According to r²SCAN, the Pd4AuSn (110) surface (C2/m) (film thickness 3.6 Å) has a DOS within ~0.2 eV of EF of 0.713 states/eV per atom.
At the r2SCAN+SOC level, HfTi2C (Cmmm) shows a DOS within ~0.2 eV of EF of 0.716 states/eV per atom and an average vF of 3.071 10⁵ m/s.
At the BEEF-vdW level, the Au3In5Sb (010) surface (Imm2) (film thickness 20.9 Å) shows a DOS within ~0.2 eV of EF of 0.407 states/eV per atom.
According to rVV10, PdTaF6 (C2/m) (remark: doubtful: the average over energy may be far from the value at the Fermi level itself, and can even change the other way) has a DOS within ~0.2 eV of EF of 0.793 states/eV per atom.
At the r²SCAN level, the SrScP (100) surface (P4/nmm) (film thickness 16.6 Å) shows a DOS within ~0.2 eV of EF of 0.756 states/eV per atom.
According to r2SCAN+SOC, the Ti4CuGa5 (110) surface (P4/m) (film thickness 17.5 Å) has a DOS within ~0.2 eV of EF of 0.654 states/eV per atom.
At the LDA (VWN) level, the WPd5Cu4 (101) surface (P4/mmm) (film thickness 11.0 Å) shows a DOS within ~0.2 eV of EF of 0.689 states/eV per atom.
According to GGA-PBEsol, the (001) surface of ScIrGa (Pnma) (15.0 Å film) has a DOS within ~0.2 eV of EF of 0.601 states/eV per atom.
At the r²SCAN level, Nb3Pd (Cmmm) shows a DOS within ~0.2 eV of EF of 0.826 states/eV per atom and an average vF of 4.744 10⁵ m/s.
According to r2SCAN+SOC, the TiMo2Ga2 (100) surface (P4/mbm) (film thickness 16.7 Å) has a DOS within ~0.2 eV of EF of 0.601 states/eV per atom.
According to r²SCAN, the MnFeS3 (010) surface (P2_1/m) (film thickness 8.1 Å) has a DOS within ~0.2 eV of EF of 0.422 states/eV per atom, a spin polarization around the Fermi energy of 64.34 % and a largest atomic spin magnetic moment of 3.562 Bohr magnetons.
At the N12 level, Ag5Al2 (R-3m) shows a DOS within ~0.2 eV of EF of 0.276 states/eV per atom.
At the r2SCAN+SOC level, CuAu-type LiBi shows a DOS within ~0.2 eV of EF of 0.309 states/eV per atom and an average vF of 11.86 10⁵ m/s.
According to SG4, the RuIr3 (0001) surface (P6_3/mmc) (film thickness 10.9 Å) has a DOS within ~0.2 eV of EF of 1.198 states/eV per atom.
At the HSE level, Y5Ir4In (P4/mmm) (remark: doubtful) shows a DOS within ~0.2 eV of EF of 0.299 states/eV per atom.
According to vdW-DF-C09, MgPd5Zn2 (I4/mmm) has a DOS within ~0.2 eV of EF of 0.211 states/eV per atom.
At the LDA level, the CaPt2AlGe (100) surface (P4/nmm) (film thickness 8.2 Å) shows a DOS within ~0.2 eV of EF of 0.498 states/eV per atom.
According to r²SCAN, a (110)-oriented film of VPt8 (approx. thickness 12 Å, Ni instead of the outermost Pt) (remark: doubtful) has a DOS within ~0.2 eV of EF of 0.898 states/eV per atom, a spin polarization around the Fermi energy of -50.62 % and a largest atomic spin magnetic moment of 0.818 Bohr magnetons.
At the HSE level, BaPt2AsSb (P2_1/m) (remark: doubtful) shows a DOS within ~0.2 eV of EF of 0.369 states/eV per atom.
According to r2SCAN+SOC, the (001) surface of Ta2Mo9 (P-1) (13.6 Å film) has a DOS within ~0.2 eV of EF of 0.697 states/eV per atom.
According to rVV10, a sheet of In2SSeTe (Cm) (3 layers) has a DOS within ~0.2 eV of EF of 0.170 states/eV per atom.
According to r²SCAN, the (110) surface of Y4AuAl3 (P4/mmm) (12.6 Å film) has a DOS within ~0.2 eV of EF of 0.565 states/eV per atom.
According to HSE, the Sc4PtCu2Al (11-20) surface (R-3m) (film thickness 11.5 Å) has a DOS within ~0.2 eV of EF of 0.582 states/eV per atom.
According to r²SCAN, a (100)-oriented film of Ba3AuAg3 (ca. 11 Å thick, in the ordered crystal's own setting) has a DOS within ~0.2 eV of EF of 0.593 states/eV per atom.